{"compound": "Pd6Te5Se", "space_group": "#189", "system": "spin-orbit: if heavy", "method": "Eliashberg theory (on r2SCAN's linear response, with PBEsol's spin-orbit correction)", "superconducting critical temperature Tc from the isotropic Eliashberg equations [K]": 4.4, "r2SCAN superconducting critical temperature from the anisotropic Eliashberg equations with any spin–orbit coupling (SOC) correction applied [K]": 4.8, "total EPC strength": 0.88, "ω_log (r2SCAN, with any SOC correction) [meV]": 8.6, "Sommerfeld coefficient γ (r2SCAN, SOC-corrected where applicable) [mJ/(mol K²)]": 31.79, "r2SCAN London penetration depth λL in the clean limit, including any SOC correction [nm]": 61}